According to SevenNet-l3i5+D3(BJ) (machine-learned potential), F (fluorine) (space group No. 166) (1 GPa) (remark: without LO-TO splitting) has an ω_max(Γ) of 829 1/cm. At the HSE level, Al₃PAsSb (space group No. 20) (1.5 GPa) shows a calculated Eg (direct) of 1.815 eV. At the BLYP level, Y₂ScN₂ (space group No. 8) (remark: doubtful: it includes the strain energy of another functional's geometry) shows a ΔEf of -1.6 eV per atom. According to r²SCAN, NaMg3ZnPAs2 (space group Pmm2) (remark: without LO-TO splitting) has an ω_max(Γ) of 339 1/cm. At the GGA-PBEsol level, Cd3HgS2Te2 (space group R3m) (remark: without LO-TO splitting) shows an ω_max(Γ) of 272 1/cm. At the r²SCAN level, NiAuSn (space group No. 139) (ε_[100] = +0.75%, uniaxial) shows a mean atomic volume of 17 Å^3/atom. According to GGA-PBEsol, W₄Pd (space group No. 69) has a ρ of 18.13 g/cm³, a mean NN distance of 2.706 Å, a lattice parameter a of 3.203 Å, a b-axis lattice constant of 4.364 Å, a cell parameter along the c axis of 22.07 Å and an average W-site bond length (14 nearest neighbors) of 2.899 Å. According to r²SCAN, TiPtHg (space group No. 129) has a lattice parameter a of 3.356 Å, a cell parameter along the c axis of 9.475 Å, a ρ of 13.81 g/cm³, a mean NN distance of 2.741 Å, a shortest Pt nearest-neighbour distance of 2.625 Å and a maximum first-shell Pt–neighbour separation r_max of 2.972 Å.